Task: estimate the HSE06 ΔSCF on r2SCAN+rVV10 geometries result for a P atom (bonded to 3 H, and to Zn of the surface) of intact adsorbed PH3 on hydroxylated wurtzite ZnO(0001), with 5.6 bridging OH per nm² (coverage 0.92 per nm²) (remark: not checked against measurements; the slab has an unscreened polarization field; a bond of the surface opens).
Answer: P 2p3/2 XPS peak shift in binding energy, referenced to P with 3 bonded H neighbours in PH$_{3}$ vapour -1.70 eV

Q: What does r2SCAN + harmonic transition-state theory give for Cl hopping between interstitial positions in Ti$_{5}$Si$_{3}$ (No. 193) (HCl/H$_{2}$ atmosphere with 1 bar of each gas, along the fastest direction [001], extrapolated from the dilute regime assuming no compound forms) (remark: not checked against measurements; one saddle of the network is mostly a move of host atoms, with an assumed prefactor)?
A: The log₁₀ of the permeability Φ (atoms m⁻¹ s⁻¹) at 800 °C is 6.0.

Task: estimate the r2SCAN+rVV10//rev-vdW-DF2 result for N atom adsorbed on Mo(110) at a CO precoverage of 10.7 nm⁻² (surface cell area 1.12 nm²) (remark: the same calculation in rev-vdW-DF2 missed its lab check on clean surfaces).
Answer: formation energy ΔE$_{f}$ with respect to gaseous NH$_{3}$ and H$_{2}$ 0.00 eV and change in E$_{ads}$ with respect to the pristine surface (positive = less strongly bound) 0.95 eV

Q: What does PBEsol give for the band of the bend of CH bonded to two C and Ru (mixed with the C-C stretch of CH2 bonded to two C; the 7th highest in wavenumber of 7 such; 3 modes per cell) at the reacting site after the step Ru(chd)(CO)3 → Ru(chd)(CO)2* + CO (chd = 1,3-cyclohexadiene) on β-Si3N4(0001) with 6.0 NH2 and 6.0 NH per nm² (1.5 nm² cell) (remark: such values missed their lab check in r2SCAN+rVV10; the product may have lower forms)?
A: The intensity-weighted average harmonic wavenumber is 836 1/cm.

Task: estimate the RPBE//r2SCAN+rVV10 result for the reaction Pb* + 2 F* + H2(g) → Pb vacancy + PbHF(g) + HF(g) at a top Pb atom (originally bonded to 7 F) on β-PbF$_{2}$ (111) surface (1.35 nm² surface cell) (remark: r2SCAN+rVV10 missed its lab check on which materials etch; may include a rearrangement of the surface; the vacancy's form may be peculiar to r2SCAN+rVV10).
Answer: net reaction energy per atom removed 4.12 eV

Task: estimate the PBE0-D3(BJ)/SMD//B3LYP-D4 result for SiH(CH$_{3}$)$_{2}$(OSiH$_{3}$) + H$_{3}$PO$_{4}$ → P(O)(OH)$_{2}$(OSiH(CH$_{3}$)$_{2}$) + SiH$_{3}$(OH) in water (un-ionized molecules at 1 M in pure water, without explicit solvation) (remark: checked against only a few measurements).
Answer: reaction free energy at 25 °C 3.0 kJ/mol

Task: estimate the RPBE//rev-vdW-DF2 result for the reaction Rh(Me-amd)(CO)2* + O* → Rh(CO)2* + CH3NC(CH3)(O)NCH3* on Rh(111) precovered with 10.2 O per nm² (1.57 nm² cell, Me-amd: N,N'-dimethylacetamidinate) (remark: the barrier may be too high, as the path starts above the reactants' lowest state; DFT didn't follow the whole path).
Answer: activation energy relative to the separately adsorbed reactants 4.50 eV

Task: estimate the HSE06 result for Pt on Zr's site in monoclinic ZrO2 (P21/c) (net spin 1 μB at charge -3 and 0 μB at charge -4, in a metastable form at charge -4) (remark: one charge is never the lowest (negative U); it has rearranged away from the named sites; such values missed their lab check).
Answer: relaxation energy in charge state -3, from the equilibrium geometry of charge state -4 1.47 eV, HR factor, q = -3, starting at the q = -4 geometry 72, effective phonon energy at charge -3, -3/-4 configuration coordinate 17 meV, relaxation energy in charge state -4, from the equilibrium geometry of charge state -3 1.51 eV, HR factor, q = -4, starting at the q = -3 geometry 67 and effective phonon energy at charge -4, -3/-4 configuration coordinate 20 meV

Task: estimate the r²SCAN result for W on Si's site at the Si core of the basal 30° Shockley partial in SiC (P63mc) (4H polytype, Burgers vector 1/3⟨1-100⟩, line along ⟨11-20⟩, glide plane (0001), core structure: glide set, with its core atoms paired along the line, one defect per 12.3 Å of line) (remark: this method missed its lab check in Si).
Answer: dislocation binding energy of the defect with charge +1, positive if attractive 0.87 eV, dislocation binding energy of the defect with charge +2, positive if attractive 0.61 eV and dislocation binding energy of the defect with charge 0, positive if attractive 0.79 eV

Task: estimate the HSE06 ΔSCF on r2SCAN geometries result for a Ga atom (neighbours O at 1.79, 1.83, 1.85 and 1.89 Å; nearest metal In at 2.87 Å) in indium gallium oxide (amorphous, 1 In per 1 Ga) (defect-free quenched configuration #5) (remark: not checked against measurements; a learned potential made the glass).
Answer: Ga 2p core-level binding energy shift relative to the Ga average in the defect-free film -0.37 eV

Task: estimate the HISS result for $\mathrm{V_{O}}$-$\mathrm{H_{i}}$ in monoclinic HfO$_{2}$ (at the O site with 3 Hf neighbors (average distance 2.08 Å), spin moment 1 μB in the 0 charge state and 0 μB in the -1 charge state, with the -1 charge state in a metastable structure) (remark: one charge is never the lowest (negative U); one vibration describes it poorly; such barriers missed their lab check, and real ones can be far lower).
Answer: classical barrier to electron trapping by the defect in charge state 0, from configuration-coordinate curves 0.15 eV and Marcus activation energy for electron capture by the defect in charge state 0 0.10 eV

Q: What does binary-encounter-Bethe (BEB) theory on G0W0 levels//ωB97X-D3(BJ) give for gaseous Se(NH2)(OtBu) (name: amido(tert-butoxo)selenium) (remark: not checked against measurements)?
A: The total EI cross section (70 eV) is 20.4 Å², the total EI cross section (100 eV) is 19.8 Å², the total EI cross section (200 eV) is 15.7 Å², the total EI cross section (500 eV) is 9.17 Å² and the total EI cross section (1000 eV) is 5.55 Å².